DFT results

Na2CdTe2 (P3m1) was studied in PET-OMAD-S (machine-learned potential), where its bulk modulus B0 equals 23 GPa.

Within SevenNet-0 (machine-learned potential), Cs2K2ZnBi2 (R-3m) is found to have a bulk modulus B0 of 7 GPa.

Within HISS, MgRuAl (Pmmm) is found to have a bulk modulus B0 of 106 GPa.

Hf2TaAu (P4/mmm) was studied in PBEsol, where its bulk modulus B0 equals 153 GPa.

YGeS (P4/nmm) was studied in PBEsol, where its bulk modulus B0 equals 88 GPa.

Na2ThP2 (P-3m1) was studied in PBEsol, where its bulk modulus B0 equals 50 GPa.

Measurements on AlAs (zincblende, F-43m) at ambient pressure find a bulk modulus of 77 GPa. Within PBEsol, AlAs (P = 1.5 GPa) is found to have a bulk modulus B0 of 79 GPa.

Within PBEsol, Cu2HfBr6 (R-3) is found to have a bulk modulus B0 of 18 GPa.

In4NP2As (Pmm2) was studied in HSE06, where its bulk modulus B0 equals 76 GPa.

Within PET-OMAD-S (machine-learned potential), BeCdGe2P4 (I-4) is found to have a bulk modulus B0 of 80 GPa.

Ba2CaAu (P4/mmm) was studied in HSE06, where its bulk modulus B0 equals 19 GPa.

ordered Mg0.5Hg0.5O (R-3m) was studied in PBEsol, where its bulk modulus B0 equals 103 GPa.